## ZrSi2 (Cmcm), +1% biaxial strain in the (001) plane, other dimensions held
vdW-DF2 results
average DOS within approximately ±0.2 eV of the Fermi level: 0.298 states/eV per atom
energy relative to the unstrained structure: 2.550 meV/atom
average in-plane stress (σ_xx + σ_yy)/2 (tensile > 0): 2.166 GPa

## NbTiSr2O6 (No. 123)
DFT-PBEsol results
average DOS within approximately ±0.2 eV of the Fermi level: 0.189 states/eV per atom
VRH shear modulus G: 104.3 GPa
isotropic Young's modulus in the Voigt–Reuss–Hill (VRH) scheme: 263.7 GPa
elastic stiffness c11: 371.4 GPa
elastic stiffness c12: 96.19 GPa
elastic stiffness c13: 94.67 GPa

## CuTe, two-dimensional (2D) nanosheet
DFT (r2SCAN) results
average DOS within approximately ±0.2 eV of the Fermi level: 0.338 states/eV per atom

## GeSi4C4Sn (No. 44), -3% biaxial strain in the (001) plane
DFT-PBEsol results
remark: doubtful: the k-mesh, or the interpolation on it, may be too coarse
average DOS within approximately ±0.2 eV of the Fermi level: 0.156 states/eV per atom

## Al7In (No. 123)
DFT-PBEsol results
average DOS within approximately ±0.2 eV of the Fermi level: 0.385 states/eV per atom

## GaCuLi2As2 (No. 160), at 10 GPa
DFT-PBE results
average DOS within approximately ±0.2 eV of the Fermi level: 0.076 states/eV per atom

## WNbS2Se2 (P3m1)
DFT (r2SCAN) results
average DOS within approximately ±0.2 eV of the Fermi level: 0.450 states/eV per atom

## Pb2AsF (No. 59)
rSCAN results
remark: doubtful
average DOS within approximately ±0.2 eV of the Fermi level: 0.065 states/eV per atom